Ta2CrRu [Fm-3m] by DFT-LDA -> volume 14.5 Å³ per atom
indium gallium zinc oxide InGaZnO4 [R3m], +1.5% uniaxial strain along [1-100], other dimensions held by r2SCAN meta-GGA -> lowest zone-center optical phonon frequency (negative if imaginary) 90.22 1/cm, orientationally averaged electronic relative permittivity ε_r,∞ 4.121, zero-frequency electronic refractive index (directional average) 2.030; vs measured: unstrained InGaZnO4 (phase not stated): electronic permittivity = 3.6
Na-Ba-Bi compound NaBaBi [F-43m] by PET-OMat-S (machine-learned potential) (remark: without LO-TO splitting) -> highest optical phonon frequency at Γ 115 1/cm
hafnium titanium niobium nitride HfTiNbN3 [I4mm] by HSE06 hybrid DFT -> DOS near E_F (about ±0.2 eV) 0.297 states/eV per atom
strontium platinum tin silicide SrPtSn2Si [I4mm] by HSE06 hybrid DFT (remark: without LO-TO splitting) -> highest optical phonon frequency at Γ 358 1/cm
ordered HgS0.4Te0.6 [Imm2] by DFT (PBEsol) -> isotropic shear modulus μ (Hill approximation) 14.38 GPa, E_VRH 39.09 GPa, Hill-averaged Poisson ratio 0.359, longitudinal sound speed in the polycrystalline material 2.880 km s⁻¹, polycrystalline transverse sound velocity 1.349 km s⁻¹, Debye temperature from elastic constants 144.8 K
ordered Mg0.5Hg0.5S [R-3m], at 6 GPa by GW (G0W0 from r2SCAN) -> theoretical minimum direct band gap 3.123 eV
barium arsenide Ba3As2 [P-3m1] by PET-OMat-S (machine-learned potential) -> volume 39.2 Å³ per atom